formula  system  functional  remark  segregation energy, E$_{seg}$, with respect to the most stable bulk site in Rh (negative for attraction) [eV]
Ar migration along the Ti-terminated Rh(111)/TiN(111) coincidence interface  matched at 16:13 surface cells, rotated by 13.9°, TiN strained by -0.4% and -0.4%  PBEsol  the same calculation in r2SCAN missed its lab check; an idealized interface  -0.75
Cl diffusion along the coincidence-site-lattice interface between Rh(111) and Al-terminated α-Al$_2$O$_3$(0001)  matched at 3:1 surface cells, rotated by 30°, Al2O3 strained by -2.2% and -2.2%  RPBE  the same calculation in r2SCAN missed its lab check; an idealized interface; the cell's two interfaces act on each other across the thin layer  -2.06